MgCd3Zn2Se6 in Cm, -1.5% biaxial strain in the (001) plane, other dimensions held | r2SCAN | electron band mass 0.13 m_e
orthorhombic Zn6Te5S in I222, #23 | r2SCAN | electron band mass 0.10 m_e
monoclinic Lu2OS2 in P21/c, #14 | r2SCAN | electron band mass 1.75 m_e
orthorhombic Ag2SiSeTe2 in Cmc21, #36, biaxially strained by +1.6% in the (100) plane | r2SCAN | electron band mass 0.12 m_e
hexagonal BP in P63/mmc, #194, +1.5% biaxial strain in (0001), no Poisson relaxation | rev-vdW-DF2 | electron band mass 0.55 m_e [expt.: unstrained BP (zincblende, F-43m): electron mass = 0.67 m_e (300 K)]
orthorhombic K4Au2PBi in Amm2, #38, +2% [100] uniaxial strain | r2SCAN | electron band mass 0.42 m_e
hexagonal lead sulfide PbS in P63mc, #186, biaxially strained by -2% in the (0001) plane | r2SCAN-L | electron band mass 0.21 m_e [expt.: unstrained PbS (halite, Fm-3m): electron mass = 0.16 m_e]
monoclinic K2Al2S3Te in C2, #5 | MGGAC | electron band mass 0.37 m_e
orthorhombic Cs4Au2AsP in Amm2, #38, -1.6% [100] uniaxial strain | r2SCAN | electron band mass 0.40 m_e
Ba4ZnO5 in I4 | AM05 | electron band mass 0.37 m_e
anosovite-type Ta3N5, +1% biaxial strain in (100), no Poisson relaxation | PBEsol | electron band mass 0.40 m_e
wurtz-stannite AgCd2GaS4, -2.4% [001] uniaxial strain | PBEsol+D3(BJ) | electron band mass 0.14 m_e
Pb3O2Br2 in C2/m | PBEsol (remark: doubtful) | electron band mass 0.34 m_e
tetragonal Ga2TeSe4 in I4/m, #87, -1% [001] uniaxial strain | HSE06 | electron band mass 0.26 m_e
B1 BeO | r2SCAN | electron band mass 0.44 m_e
orthorhombic Cd4AsSe2I in Aem2, #39 | r2SCAN | electron band mass 0.08 m_e
indium chloride InCl3, freestanding sheet | r2SCAN | electron band mass 0.84 m_e
tetragonal PICl6 in P-421m, #113 | HSE06+D3 | electron band mass 2.65 m_e
monoclinic BeMg2Zn2SeTe4 in Cm, #8 | r2SCAN | electron band mass 0.22 m_e
triclinic Hg3GeO4 in P1, #1, biaxially strained by -1.5% in the (100) plane | LDA | electron band mass 0.57 m_e
monoclinic K7Au5Sb4O16 in P2, #3, at the lattice parameters of K7Ag5Sb4O16 | r2SCAN | electron band mass 0.56 m_e
triclinic barium strontium scandium oxide BaSrSc4O8 in P1, #1 | r2SCAN | electron band mass 0.55 m_e
r-BN in R3m | LDA | electron band mass 0.50 m_e
triclinic C11H8BrN3O in P-1, #2, under 3 GPa pressure | LDA (remark: doubtful) | electron band mass 2.36 m_e